According to r2SCAN+U, scaled to measurement, rhombohedral ZnS$_{2}$O$_{6}$F$_{2}$ (space group R$\bar{3}$) has a r²SCAN+U emission energy E$_{em}$ of Mn²⁺ of 2.04 eV.